Relaxed structures from a DFT study of Ni on Y's site in YAl3N4 (Cm)

They can include metastable forms and reference structures, such as a clean host or a free molecule. Learned potentials proposed many of the starting structures, and made any amorphous part.

A periodic cell (Al27N36NiY8, charge -1, net moment 2 μB), relaxed in DD-RSH-CAM with forces of up to 0.18 eV/Å left:
72
Lattice="0 -9.8123 0 9.1326 0 5.0285 -8.6343 -4.9061 5.0669" pbc="T T T"
N 0.128 -8.313 1.274
N 0.141 -4.907 1.279
N 0.128 -1.499 1.274
Al 1.806 -8.236 2.048
Al 1.807 -1.575 2.048
Al 1.832 -4.906 2.058
Al -1.308 -8.227 2.408
Al -1.311 -4.905 2.422
Al -1.308 -1.582 2.408
N -1.201 -6.554 3.408
N 4.716 -4.906 3.426
N -1.199 -3.254 3.408
N 4.745 -1.625 3.45
N -1.226 -9.811 3.473
N 4.744 -8.186 3.451
N 1.295 -8.184 3.945
N 1.292 -4.905 3.94
N 1.296 -1.626 3.946
N -4.641 -9.81 3.966
N -4.636 -6.529 3.982
N -4.635 -3.278 3.981
Al 0.401 -6.548 4.446
Al 6.341 -4.905 4.446
Al 0.403 -3.263 4.446
Al -5.529 -11.452 4.476
Al 0.394 -9.812 4.467
Al -5.529 -8.17 4.476
Al 6.377 -8.209 4.466
Al -5.581 -4.905 4.51
Al 6.377 -1.601 4.466
Y 3.223 -8.164 5.036
Y -2.688 -6.533 5.041
Y 3.215 -4.904 5.034
Y -2.687 -3.28 5.04
Y 3.225 -1.65 5.036
Y -8.619 -11.533 5.064
Y -2.722 -9.813 5.056
Y -8.619 -8.092 5.065
N -2.571 -11.46 6.385
N 3.344 -9.813 6.363
N -2.571 -8.167 6.386
N 3.341 -6.528 6.389
N -2.532 -4.907 6.402
N 3.341 -3.284 6.391
N -5.836 -11.461 6.523
N 0.097 -9.812 6.514
N -5.835 -8.162 6.523
N 6.011 -8.179 6.509
N 0.104 -6.544 6.506
N 6.019 -4.905 6.5
N 0.103 -3.267 6.506
N 6.011 -1.628 6.508
N -5.768 -4.906 6.556
Al -0.865 -11.451 7.141
Al 5.046 -9.81 7.121
Al -0.865 -8.172 7.14
Al 5.051 -6.538 7.133
Al 5.051 -3.271 7.133
Al -0.831 -4.905 7.195
Al -4.035 -11.465 7.515
Al 1.878 -9.811 7.502
Al -4.035 -8.16 7.516
Al 1.862 -6.521 7.522
Al -4.017 -4.905 7.512
Al 1.861 -3.288 7.522
N 2.002 -11.446 8.476
N 2.001 -8.176 8.477
N 1.921 -4.905 8.539
N -1.415 -11.447 9.01
N -1.414 -8.174 9.01
N -1.323 -4.905 9.057
Ni 0.505 -4.906 10.047

A periodic cell (Al27N36NiY8, charge -2, net moment 1 μB), relaxed in DD-RSH-CAM:
72
Lattice="0 -9.8123 0 9.1326 0 5.0285 -8.6343 -4.9061 5.0669" pbc="T T T"
N 0.127 -1.427 1.23
N 0.14 -8.248 1.325
N 0.13 -4.87 1.252
Al 1.813 -8.211 2.048
Al 1.811 -4.891 2.037
Al 1.784 -1.534 2.025
Al -1.308 -8.203 2.409
Al -1.313 -4.882 2.396
Al -1.298 -1.549 2.375
N 4.748 -8.176 3.43
N -1.204 -6.525 3.405
N 4.686 -4.889 3.431
N -1.208 -3.227 3.373
N -1.228 -9.79 3.471
N 4.706 -1.633 3.452
N 1.283 -11.419 3.931
N 1.282 -4.891 3.924
N -4.628 -9.801 3.957
N 1.299 -8.167 3.959
N -4.617 -6.54 3.971
N -4.635 -3.277 3.993
Al 6.393 -8.207 4.435
Al 0.398 -6.533 4.441
Al 6.32 -4.886 4.444
Al 0.385 -3.247 4.423
Al -5.525 -11.44 4.476
Al 0.392 -9.795 4.462
Al -5.526 -8.167 4.466
Al -5.585 -4.922 4.509
Al 6.347 -1.607 4.46
Y 3.239 -8.17 5.014
Y -2.682 -6.534 5.036
Y -2.672 -3.277 5.03
Y -2.719 -9.805 5.052
Y 3.192 -4.897 5.054
Y 3.196 -1.655 5.055
N -2.585 -11.452 6.376
N 3.349 -9.804 6.354
N -2.585 -8.166 6.392
N 3.351 -6.544 6.372
N -2.552 -4.909 6.387
N 3.294 -3.284 6.428
N -5.827 -11.44 6.522
N 0.088 -9.807 6.51
N 6.018 -8.173 6.501
N -5.847 -8.148 6.501
N 0.093 -6.544 6.496
N 5.999 -4.893 6.498
N 0.064 -3.264 6.454
N 5.992 -1.626 6.504
N -5.763 -4.887 6.555
Al -0.877 -11.457 7.134
Al 5.051 -9.804 7.111
Al -0.876 -8.168 7.141
Al 5.055 -6.537 7.122
Al 5.019 -3.265 7.142
Al -0.848 -4.898 7.193
Al -4.044 -11.448 7.513
Al 1.885 -9.803 7.497
Al -4.068 -8.153 7.506
Al 1.872 -6.544 7.512
Al -4.024 -4.905 7.511
Al 1.78 -3.315 7.615
N 2.033 -11.405 8.47
N 2.01 -8.184 8.462
N 1.962 -4.989 8.527
N -1.457 -11.413 8.992
N -1.429 -8.167 9.007
N -1.397 -4.936 9.02
Ni 0.472 -14.5 9.93
Y 0.5 -11.542 10.036
Y 0.518 -8.032 10.077

A periodic cell (Al27N36NiY8, charge -3), relaxed in DD-RSH-CAM with forces of up to 0.16 eV/Å left:
72
Lattice="0 -9.8123 0 9.1326 0 5.0285 -8.6343 -4.9061 5.0669" pbc="T T T"
N 0.145 -4.916 1.238
N 0.132 -1.476 1.248
N 0.296 -8.308 1.392
Al 1.829 -4.914 2.029
Al 1.79 -1.53 2.016
Al 1.928 -8.236 2.084
Al -1.3 -8.271 2.317
Al -1.286 -4.915 2.401
Al -1.285 -1.556 2.377
N 4.832 -8.196 3.435
N -1.17 -6.567 3.382
N 4.713 -4.901 3.424
N -1.194 -3.256 3.388
N 4.738 -1.664 3.439
N -1.206 -9.804 3.48
N 1.295 -4.901 3.916
N 1.294 -1.619 3.933
N -4.652 -9.822 3.978
N 1.403 -8.182 4.005
N -4.645 -6.525 4.002
N -4.642 -3.271 3.978
Al 0.436 -6.573 4.425
Al 6.353 -4.897 4.425
Al 0.402 -3.257 4.422
Al 6.369 -1.655 4.449
Al -5.536 -11.457 4.492
Al 0.428 -9.786 4.454
Al -5.53 -8.169 4.473
Al 6.564 -8.242 4.483
Al -5.637 -4.906 4.512
Y -2.717 -9.813 5.029
Y -2.669 -6.557 4.997
Y 3.207 -4.897 5.028
Y -2.687 -3.299 5.015
Y 3.216 -1.644 5.015
Y 3.358 -8.174 5.06
Y -8.605 -8.047 5.051
Ni 8.541 -9.409 5.183
N -2.551 -11.461 6.34
N -2.505 -4.938 6.346
N 3.333 -9.839 6.373
N -2.569 -8.178 6.374
N 3.344 -6.515 6.374
N 3.342 -3.264 6.37
N -5.769 -11.451 6.539
N 0.109 -9.807 6.497
N -5.834 -8.166 6.5
N 0.116 -6.57 6.466
N 6.015 -4.903 6.507
N 0.108 -3.265 6.477
N 6.002 -1.637 6.521
N 5.903 -8.165 6.606
N -5.695 -4.915 6.573
Al -0.855 -11.436 7.116
Al 5.026 -9.815 7.14
Al -0.859 -8.178 7.133
Al 5.041 -3.267 7.132
Al 5.024 -6.53 7.161
Al -0.801 -4.949 7.164
Al -3.97 -11.468 7.524
Al 1.872 -9.817 7.505
Al -4.05 -8.172 7.492
Al 1.87 -6.5 7.518
Al -3.943 -4.923 7.516
Al 1.862 -3.318 7.538
N 1.999 -11.452 8.481
N 2.016 -8.173 8.456
N 1.965 -4.913 8.476
N -1.425 -11.365 8.936
N -1.383 -5.055 8.942
N -1.408 -8.191 9.001
Y 0.485 -11.632 10.08

A periodic cell (Al27N36NiY8, charge -3), relaxed in DD-RSH-CAM with forces of up to 0.16 eV/Å left:
72
Lattice="0 -9.8123 0 9.1326 0 5.0285 -8.6343 -4.9061 5.0669" pbc="T T T"
N 0.144 -4.923 1.23
N 0.154 -1.492 1.266
N 0.304 -8.248 1.436
Al 1.828 -4.919 2.026
Al 1.807 -1.534 2.025
Al 1.944 -8.221 2.102
Al -1.285 -8.268 2.331
Al -1.286 -4.917 2.399
Al -1.282 -1.548 2.37
N 4.822 -8.183 3.432
N -1.177 -6.563 3.394
N 4.716 -4.896 3.424
N -1.193 -3.253 3.377
N 4.719 -1.666 3.436
N -1.194 -9.803 3.486
N 1.293 -4.9 3.915
N 1.301 -1.621 3.94
N -4.651 -9.819 3.976
N 1.404 -8.18 4.023
N -4.653 -6.524 3.999
N -4.646 -3.273 3.975
Al 6.537 -8.239 4.448
Al 0.431 -6.57 4.429
Al 6.355 -4.898 4.421
Al 0.398 -3.256 4.423
Al 6.358 -1.648 4.434
Al -5.533 -11.456 4.49
Al 0.433 -9.789 4.464
Al -5.534 -8.169 4.473
Al -5.639 -4.901 4.518
Y -2.716 -9.81 5.027
Y -2.683 -6.556 4.997
Y 3.207 -4.911 5.023
Y -2.688 -3.28 5.001
Y 3.216 -1.639 5.028
Y 3.352 -8.176 5.066
Ni 8.652 -9.563 5.186
N -2.548 -11.454 6.339
N -2.521 -4.925 6.324
N 3.339 -9.836 6.381
N -2.57 -8.176 6.375
N 3.34 -6.516 6.382
N 3.338 -3.279 6.372
N -5.753 -11.444 6.536
N 0.11 -9.805 6.5
N -5.833 -8.17 6.501
N 0.114 -6.561 6.469
N 6.018 -4.903 6.507
N 0.107 -3.266 6.473
N 5.999 -1.639 6.514
N 5.927 -8.169 6.594
N -5.693 -4.908 6.579
Al -0.851 -11.433 7.113
Al 5.036 -9.815 7.139
Al -0.861 -8.173 7.129
Al -0.819 -4.941 7.147
Al 5.039 -3.27 7.129
Al 5.028 -6.53 7.156
Al -3.971 -11.457 7.519
Al 1.873 -9.818 7.509
Al -4.055 -8.172 7.488
Al 1.865 -6.497 7.529
Al -3.942 -4.921 7.517
Al 1.858 -3.32 7.54
N 2.001 -11.455 8.479
N 2.011 -8.174 8.46
N 1.946 -4.91 8.498
N -1.428 -11.376 8.93
N -1.451 -5.027 8.901
N -1.412 -8.184 8.997
Y 0.484 -11.65 10.08
Y 0.52 -8.053 10.081

A periodic cell (Al27N36NiY8, charge +1, net moment 4 μB), relaxed in DD-RSH-CAM with forces of up to 0.10 eV/Å left:
72
Lattice="0 -9.8123 0 9.1326 0 5.0285 -8.6343 -4.9061 5.0669" pbc="T T T"
Y 0.033 -3.12 0.033
N 0.133 -8.416 1.195
N 0.136 -4.846 1.258
N 0.133 -1.317 1.3
Al 1.841 -8.242 2.037
Al 1.832 -4.898 2.057
Al 1.947 -1.575 2.093
Al -1.427 -11.408 2.449
Al -1.333 -8.24 2.386
Al -1.336 -4.906 2.395
N -1.211 -9.828 3.438
N -1.184 -6.571 3.355
N 4.724 -4.904 3.426
N -1.193 -3.242 3.371
N 4.766 -8.191 3.462
N 4.749 -1.624 3.465
N 1.291 -8.19 3.9
N 1.287 -4.904 3.92
N 1.31 -1.624 3.909
N -4.637 -9.813 3.974
N -4.645 -6.529 3.988
N -4.645 -3.294 3.993
Al 0.41 -6.551 4.414
Al 0.414 -3.265 4.426
Al -5.532 -11.456 4.477
Al 0.406 -9.812 4.458
Al -5.526 -8.176 4.474
Al 6.374 -8.175 4.482
Al -5.563 -4.912 4.543
Al 6.346 -4.905 4.454
Al 6.363 -1.632 4.474
Y 3.215 -8.167 5.033
Y -2.672 -6.535 5.025
Y 3.211 -4.916 5.035
Y -2.682 -3.295 5.043
Y -8.606 -11.497 5.075
Y -2.706 -9.808 5.061
Y 3.228 -1.66 5.068
N -2.571 -11.467 6.378
N 3.329 -9.807 6.375
N -2.562 -8.158 6.386
N 3.314 -6.533 6.413
N -2.516 -4.919 6.415
N 3.312 -3.313 6.42
N -5.861 -11.464 6.518
N 0.092 -9.815 6.497
N 6.012 -8.184 6.5
N -5.855 -8.144 6.517
N 0.114 -6.548 6.496
N 6.008 -4.91 6.499
N 0.109 -3.27 6.495
N 5.996 -1.641 6.501
N -5.743 -4.905 6.564
Al -0.863 -11.454 7.137
Al 5.028 -9.8 7.129
Al -0.852 -8.173 7.137
Al 5.037 -6.538 7.136
Al -0.806 -4.91 7.148
Al 5.026 -3.303 7.145
Al -4.026 -11.466 7.518
Al 1.857 -9.819 7.501
Al -4.013 -8.162 7.524
Al 1.837 -6.548 7.523
Al -3.997 -4.903 7.524
Al 1.835 -3.281 7.533
N 1.983 -11.45 8.485
N 1.961 -8.191 8.511
N 1.842 -4.92 8.648
N -1.394 -11.443 9.015
N -1.372 -8.174 9.031
N -1.249 -4.914 9.086
Ni 0.456 -4.865 9.982

A periodic cell (Al27N36NiY8, charge +1, net moment 2 μB), relaxed in DD-RSH-CAM:
72
Lattice="0 -9.8123 0 9.1326 0 5.0285 -8.6343 -4.9061 5.0669" pbc="T T T"
Y 0.031 -6.653 0.032
Y 0.029 -3.15 0.035
N 0.133 -8.516 1.238
N 0.14 -4.9 1.245
N 0.134 -1.289 1.25
Al 1.875 -8.27 2.067
Al 1.83 -4.903 2.054
Al 1.896 -1.545 2.077
Al -1.381 -11.365 2.432
Al -1.365 -8.265 2.425
Al -1.329 -4.907 2.381
N -1.171 -6.579 3.337
N -1.171 -3.232 3.338
N 4.729 -4.907 3.421
N -1.244 -9.815 3.491
N 4.76 -8.197 3.469
N 4.761 -1.618 3.466
N 1.299 -8.193 3.91
N 1.292 -4.904 3.918
N 1.307 -1.615 3.914
N -4.657 -9.809 3.978
N -4.643 -6.523 3.989
N -4.639 -3.285 3.99
Al 0.418 -6.55 4.409
Al 0.422 -3.256 4.412
Al -5.538 -11.456 4.478
Al 0.393 -9.811 4.473
Al -5.538 -8.166 4.477
Al 6.369 -8.176 4.484
Al -5.556 -4.904 4.543
Al 6.354 -4.905 4.453
Al 6.37 -1.63 4.479
Y 3.216 -8.166 5.05
Y -2.663 -6.535 5.016
Y 3.216 -4.906 5.031
Y -2.659 -3.282 5.02
Y -2.74 -9.812 5.09
Y 3.226 -1.648 5.056
N -2.569 -11.482 6.391
N 3.323 -9.811 6.384
N -2.567 -8.145 6.391
N 3.316 -6.521 6.413
N -2.516 -4.91 6.395
N 3.317 -3.296 6.416
N -5.874 -11.482 6.519
N 0.093 -9.81 6.506
N 6.008 -8.184 6.505
N -5.874 -8.137 6.521
N 0.112 -6.545 6.488
N 6.008 -4.905 6.498
N 0.11 -3.266 6.486
N 6.008 -1.624 6.503
N -5.727 -4.904 6.562
Al -0.857 -11.451 7.141
Al 5.023 -9.807 7.135
Al -0.856 -8.171 7.14
Al 5.036 -6.528 7.138
Al -0.807 -4.906 7.132
Al 5.035 -3.287 7.14
Al -4.024 -11.476 7.524
Al 1.851 -9.813 7.512
Al -4.019 -8.152 7.527
Al 1.834 -6.543 7.52
Al -3.988 -4.906 7.518
Al 1.834 -3.271 7.519
N 1.964 -11.45 8.5
N 1.961 -8.178 8.504
N 1.845 -4.907 8.635
N -1.38 -11.448 9.027
N -1.379 -8.171 9.028
N -1.25 -4.905 9.067
Ni 0.455 -4.902 9.955

A periodic cell (Al27N36NiY8, charge +3, net moment 2 μB), relaxed in HSE06 with forces of up to 0.19 eV/Å left:
72
Lattice="0 -9.8123 0 9.1326 0 5.0285 -8.6343 -4.9061 5.0669" pbc="T T T"
Y 0.077 -6.522 0.042
Y -0.005 -2.895 0.118
N 0.142 -4.721 1.244
N 0.187 -8.287 1.307
Al 1.847 -4.874 2.039
Al 1.913 -8.197 2.069
Al -1.333 -8.213 2.393
Al -1.338 -4.894 2.374
Al 2.591 -1.617 2.355
Al -1.76 -11.412 2.544
N -1.214 -3.179 3.322
N -1.227 -9.868 3.367
N -1.201 -6.544 3.384
N 4.503 -1.693 3.428
N 4.801 -8.184 3.502
N 4.762 -4.961 3.451
N 1.378 -1.622 3.811
N 1.3 -8.206 3.897
N 1.279 -4.897 3.892
N -4.609 -9.816 4.016
N -4.617 -6.562 4.007
N -4.592 -3.316 4.033
N 7.234 -3.294 3.988
Al 0.452 -3.228 4.297
Al 0.427 -9.835 4.369
Al 0.432 -6.572 4.361
Al -5.491 -11.469 4.502
N 7.033 -9.949 4.482
Al -5.519 -8.195 4.514
Al -5.482 -4.941 4.537
Al 6.376 -4.947 4.486
Al 6.324 -8.052 4.601
Al 6.141 -1.864 4.565
Y 3.199 -8.184 5.039
Y 3.208 -4.964 5.023
N 8.04 -0.66 5.001
Ni -8.132 -14.442 5.101
Y -2.66 -9.816 5.087
Y -2.669 -6.55 5.071
Y -2.64 -3.347 5.091
Y 3.137 -11.475 5.262
N -2.546 -11.505 6.376
N 3.294 -9.752 6.448
N -2.515 -8.171 6.414
N 3.359 -6.567 6.413
N 3.321 -3.4 6.445
N 0.192 -3.253 6.424
N -5.822 -11.445 6.527
N 0.103 -9.844 6.488
N -5.751 -8.181 6.525
N 6.013 -8.175 6.544
N 0.209 -6.602 6.455
N 6.024 -4.934 6.508
N 5.81 -1.709 6.53
N -2.355 -4.955 6.55
N -5.62 -4.879 6.56
Al -0.559 -4.935 6.79
Al -0.833 -11.47 7.144
Al 4.972 -9.754 7.184
Al -0.81 -8.205 7.159
Al 5.059 -6.549 7.163
Al 4.994 -3.392 7.194
Al -4.015 -11.48 7.517
Al -3.975 -8.292 7.515
Al 1.906 -6.595 7.533
Al 1.821 -9.801 7.562
Al -3.886 -4.863 7.583
Al 1.876 -3.312 7.567
N 2.016 -11.474 8.491
N 1.913 -8.188 8.602
N 1.945 -4.977 8.577
N -1.346 -11.47 9.035

A periodic cell (Al27N36NiY8, charge +3), relaxed in HSE06 with forces of up to 0.19 eV/Å left:
72
Lattice="0 -9.8123 0 9.1326 0 5.0285 -8.6343 -4.9061 5.0669" pbc="T T T"
Y 0.023 -2.895 0.149
N 0.151 -4.749 1.231
N 0.195 -8.37 1.294
Al 1.847 -4.895 2.04
Al 1.905 -8.235 2.08
Al -1.321 -8.227 2.388
Al -1.326 -4.901 2.36
Al 2.568 -1.623 2.354
Al -1.735 -11.393 2.526
N -1.191 -3.173 3.286
N -1.225 -9.861 3.385
N -1.185 -6.555 3.362
N 4.517 -1.678 3.427
N 4.785 -8.19 3.496
N 4.768 -4.958 3.457
N 1.377 -1.621 3.828
N 1.303 -8.204 3.915
N 1.284 -4.901 3.896
N -4.607 -9.82 4.023
N -4.614 -6.564 4.012
N -4.587 -3.318 4.03
N 7.25 -3.276 4.009
N 7.094 -9.933 4.325
Al 0.458 -3.235 4.302
Al 0.426 -9.833 4.397
Al 0.433 -6.567 4.373
Al -5.494 -11.474 4.504
Al -5.518 -8.197 4.519
Al -5.486 -4.943 4.544
Al 6.386 -4.941 4.493
Al 6.14 -1.842 4.539
Al 6.312 -8.066 4.585
N 8.089 -0.598 4.938
Y 3.21 -4.946 5.031
Ni -8.196 -14.547 5.103
Y -8.554 -11.462 5.107
Y -2.662 -9.817 5.099
Y 3.201 -8.178 5.052
Y -2.659 -6.561 5.053
Y -2.622 -3.328 5.061
Y 3.146 -11.466 5.258
N -2.553 -11.506 6.383
N -2.513 -8.167 6.427
N 3.352 -6.555 6.424
N 0.165 -3.259 6.443
N -5.836 -11.466 6.533
N 0.102 -9.838 6.501
N 3.294 -9.746 6.458
N -5.755 -8.188 6.534
N 6.018 -8.181 6.531
N 0.191 -6.578 6.487
N -2.402 -4.948 6.499
N 6.025 -4.934 6.51
N 3.317 -3.385 6.456
N 5.829 -1.686 6.51
N -5.64 -4.89 6.559
Al -0.621 -4.928 6.857
Al -0.84 -11.468 7.151
Al 4.974 -9.749 7.188
Al -0.807 -8.194 7.174
Al 5.058 -6.547 7.164
Al 5 -3.382 7.188
Al -4.02 -11.482 7.521
Al -3.977 -8.284 7.522
Al 1.819 -9.793 7.576
Al 1.904 -6.578 7.557
Al -3.909 -4.856 7.556
Al 1.859 -3.306 7.57
N 2.017 -11.468 8.491
N 1.916 -8.177 8.613
N 1.946 -4.946 8.604
N -1.35 -11.476 9.04

A periodic cell (Al27N36NiY8, charge +3), relaxed in DD-RSH-CAM with forces of up to 0.17 eV/Å left:
72
Lattice="0 -9.8123 0 9.1326 0 5.0285 -8.6343 -4.9061 5.0669" pbc="T T T"
Y -0.002 -2.953 0.119
N 0.151 -4.763 1.235
N 0.187 -8.283 1.324
Al 1.846 -4.888 2.044
Al 1.879 -8.165 2.113
Al -1.321 -8.212 2.395
Al -1.326 -4.899 2.365
Al 2.569 -1.627 2.361
Al -1.748 -11.387 2.529
N -1.182 -3.162 3.276
N -1.224 -9.86 3.382
N -1.194 -6.537 3.379
N 4.522 -1.669 3.41
N 4.779 -8.193 3.495
N 4.753 -4.957 3.465
N 1.388 -1.621 3.842
N 1.29 -8.187 3.943
N 1.277 -4.895 3.896
N -4.605 -9.817 4.015
N -4.597 -6.573 4
N -4.559 -3.305 4.019
N 7.233 -3.297 4.003
N 7.211 -0.124 4.136
Al 0.457 -3.236 4.313
Al 0.425 -9.832 4.398
Al 0.412 -6.548 4.402
Al -5.487 -11.472 4.501
Al -5.516 -8.194 4.512
Al 6.363 -4.95 4.491
Al -5.443 -4.939 4.489
Al 6.161 -1.834 4.508
Al 6.307 -8.078 4.581
N 8.069 -0.651 4.913
Y 3.195 -4.947 5.034
Y -8.569 -11.462 5.094
Y -2.664 -9.821 5.098
Y 3.199 -8.184 5.057
Y -2.654 -6.568 5.062
Y -2.599 -3.322 5.062
Ni -8.004 -14.541 5.23
Y 3.168 -11.468 5.255
N -2.553 -11.501 6.386
N -2.518 -8.181 6.429
N 3.345 -6.559 6.423
N 3.317 -3.382 6.449
N -5.821 -11.45 6.546
N 0.103 -9.848 6.508
N 3.292 -9.754 6.457
N -5.756 -8.184 6.536
N 6.016 -8.188 6.522
N 0.159 -6.574 6.516
N -5.706 -4.884 6.541
N -2.453 -4.943 6.473
N 6.022 -4.933 6.511
N 0.136 -3.285 6.486
N 5.837 -1.677 6.479
Al -0.697 -4.942 6.99
Al -0.846 -11.479 7.156
Al 4.97 -9.747 7.18
Al -0.814 -8.206 7.167
Al 5.054 -6.55 7.155
Al 5.002 -3.377 7.176
Al -3.938 -14.654 7.534
Al -4.013 -11.476 7.521
Al -3.976 -8.291 7.52
Al 1.827 -9.808 7.575
Al 1.89 -6.572 7.553
Al 1.859 -3.323 7.567
N 2.025 -11.484 8.499
N 1.92 -8.186 8.609
N 1.989 -4.961 8.601
N -1.37 -11.481 9.043
